In2B3N3P2 (space group R3m)
functional: MS0
remark: doubtful: it includes the strain energy of another functional's geometry
ΔHf: 0.1 eV/atom

Pt4Co4Ga (space group I4/mmm)
functional: r2SCAN
ΔHf: -0.2 eV/atom

Mo3Pt2Cu3 (space group R32)
functional: LDA
remark: doubtful: it includes the strain energy of another functional's geometry
ΔHf: 0.1 eV/atom

orthorhombic Cd1 Hg1 Se3 Zn1 (space group Imm2, orthorhombic)
functional: PBEsol
ΔHf: -0.5 eV/atom

monoclinic O5 Sn2 Zn1 (space group C2/c, monoclinic)
functional: HSE06
remark: doubtful: it includes the strain energy of another functional's geometry
ΔHf: -1.5 eV/atom

AlGa2 (space group I4/mmm)
functional: RPA@r2SCAN
ΔHf: 0.1 eV/atom

hexagonal Br1 H1 O1 Sr1 (space group P6₃mc, hexagonal)
functional: RPA@r2SCAN
ΔHf: -2.2 eV/atom

tetragonal Co2 Mn2 Ti1 Zr1 (space group P4̄m2, tetragonal)
functional: r2SCAN
remark: doubtful: it includes the strain energy of another functional's geometry
ΔHf: -0.1 eV/atom

hexagonal C1 Mo1 Pb1 Ti1 (space group P6₃mc, hexagonal)
functional: PET-OMat-S (machine-learned potential)
ΔHf: -0.3 eV/atom

tetragonal Ir1 Rh5 Ti2 (space group I4/mmm, tetragonal)
functional: r2SCAN
ΔHf: -0.7 eV/atom

monoclinic As1 Bi1 Se3 (space group P2₁/m, monoclinic)
functional: AM05
ΔHf: -0.2 eV/atom

rhombohedral As2 Ba1 Na4 (space group R3̄m, rhombohedral)
functional: r2SCAN+rVV10
remark: doubtful: it includes the strain energy of another functional's geometry
ΔHf: -0.8 eV/atom